Computed values

| crystal | space group | system | theory | remark | γ_surf [J m⁻²] |
|---|---|---|---|---|---|
| trigonal BaMg2P2 (11-20) surface | No. 164 | 6.6 Å film | PBE+D4 | doubtful: it includes the strain energy of another functional's geometry | 0.91 |
| LiAlO2 | P41212 | (001) surface, 7.8 Å film | PBEsol+D3 | doubtful: it includes the strain energy of another functional's geometry | 2.13 |